First-principles data

Q: What does r²SCAN give for the Cl-N pair (Cl_O–N_O) in monoclinic zirconium oxide (charge-state-specific ground-state geometry) (remark: the supercell may bias an open shell's anisotropy; unreliable, as a carrier is only weakly bound; not checked against measurements)?
A: The dE_f/dε_∥ ((001) biaxial strain, tension positive, charge state -1, E_F = E_VBM) is -285 meV/% and the strain coefficient of the formation energy for uniaxial stress along [100], tension positive, charge state q = -1, E_F = VBM is -60 meV/%.

Q: What does DD-r2SCAN give for F on O's site next to Si on Hf's site in monoclinic HfO2 (P21/c) (in its lowest form at each charge) (remark: the supercell may bias an open shell's anisotropy; not checked against measurements)?
A: The formation energy sensitivity to equibiaxial tensile strain in the (001) plane for the defect with charge 0, ∂E_form/∂ε is 32 meV/% and the strain coefficient of the formation energy for uniaxial stress along [100], tension positive, charge state q = 0 is -18 meV/%.

Task: estimate the r²SCAN result for a C dopant on an Al site (C_Al) in α-aluminium oxide (R3̄c) (charge-state-specific ground-state geometry) (remark: the supercell may bias an open shell's anisotropy; not checked against measurements).
Answer: formation energy sensitivity to equibiaxial tensile strain in the (001) plane for the defect with charge 0, ∂E_form/∂ε 150 meV/% and strain coefficient of the formation energy for uniaxial stress along [100], tension positive, charge state q = 0 53 meV/%

Task: estimate the HSE result for a Rh dopant on a Hf site (Rh_Hf) in HZO (Pc) (ordered alloy, ground-state structure in each charge state) (remark: the supercell may bias an open shell's anisotropy; not checked against measurements).
Answer: dE_f/dε_∥ ((001) biaxial strain, tension positive, charge state +1, E_F = E_VBM) -19 meV/% and strain coefficient of the formation energy for uniaxial stress along [100], tension positive, charge state q = +1, E_F = VBM -82 meV/%

Task: estimate the DD-r2SCAN result for interstitial Si (Siᵢ) in β-silicon nitride (charge-state-specific ground-state geometry) (remark: the supercell may bias an open shell's anisotropy; not checked against measurements).
Answer: dE_f/dε_∥ ((001) biaxial strain, tension positive, charge state +1, E_F = E_VBM) -219 meV/% and strain coefficient of the formation energy for uniaxial stress along [100], tension positive, charge state q = +1, E_F = VBM -63 meV/%

Q: What does r²SCAN give for Cu on Mg's site in MgO (Fm-3m) (in its lowest form at each charge) (remark: the supercell may bias an open shell's anisotropy; not checked against measurements)?
A: The lowest (most negative or least positive) strain derivative of the formation energy among defect orientations, (001) biaxial tension, q = 0 is -56 meV/%, the biaxial strain coefficient of the defect formation energy ((001) plane, tensile positive), highest value over all orientations, charge state 0 is 20 meV/%, the strain sensitivity of the defect formation energy under [110] uniaxial tensile stress, signed minimum over orientations (q = 0) is -26 meV/% and the highest slope of formation energy vs. tensile strain among defect orientations, uniaxial stress along [110], charge 0 is 9 meV/%.

Task: estimate the HSE result for the vacancy-Li pair (Vac_Si–Liᵢ) in low quartz (silicon dioxide) (charge-state-specific ground-state geometry) (remark: the supercell may bias an open shell's anisotropy; not checked against measurements).
Answer: dE_f/dε_∥ ((001) biaxial strain, tension positive, charge state -2, E_F = E_VBM) -99 meV/%, minimum ∂E_form/∂ε over orientations, uniaxial tension along [100] with lateral relaxation, charge state -2, Fermi level at E_v -88 meV/% and max ∂E_form/∂ε for [100] uniaxial stress, tension positive, maximum taken over orientations, charge state q = -2, ε_F = VBM -6 meV/%

Q: What does HSE give for a Zn-on-In antisite defect (Zn_In) in IGZO (P2/m) (chemically ordered cations, lowest-energy relaxed structure in each charge state) (remark: the supercell may bias an open shell's anisotropy; not checked against measurements)?
A: The dE_f/dε_∥ ((001) biaxial strain, tension positive, charge state +1, E_F = E_VBM) is 86 meV/% and the strain coefficient of the formation energy for uniaxial stress along [100], tension positive, charge state q = +1, E_F = VBM is 42 meV/%.

Task: estimate the DD-r2SCAN result for the C-Mg pair (C_O–Mg_Ga) in beta-gallia (charge-state-specific ground-state geometry) (remark: the supercell may bias an open shell's anisotropy; not checked against measurements).
Answer: formation energy sensitivity to equibiaxial tensile strain in the (001) plane for the defect with charge 0, ∂E_form/∂ε -62 meV/% and strain coefficient of the formation energy for uniaxial stress along [100], tension positive, charge state q = 0 29 meV/%

Task: estimate the DD-r2SCAN result for Fe on La's site in hexagonal La2O3 (P-3m1) (in its lowest form at each charge) (remark: the supercell may bias an open shell's anisotropy; not checked against measurements).
Answer: dE_f/dε_∥ ((001) biaxial strain, tension positive, charge state +2, E_F = E_VBM) 167 meV/%, minimum ∂E_form/∂ε over orientations, uniaxial tension along [100] with lateral relaxation, charge state +2, Fermi level at E_v 16 meV/% and max ∂E_form/∂ε for [100] uniaxial stress, tension positive, maximum taken over orientations, charge state q = +2, ε_F = VBM 64 meV/%